Simulation summary

Crystal	Space group	Theory	Remark	Undoped Seebeck coefficient with scattering by density of states (900 K) [μV/K]
hafnium(IV) nitride	C2/m	r²SCAN + spin-orbit coupling	The undoped crystal's own electrons and holes change the coefficient by 10 μV/K or more up to 10¹⁸ per cm³ at 900 K, and the second set's often at heavier doping and lower temperature too. Those values hang on the gap, and on giving electrons and holes the same relaxation time. r2SCAN usually makes a gap too narrow. HSE06 gives these bands a gap of 1.88 eV	-552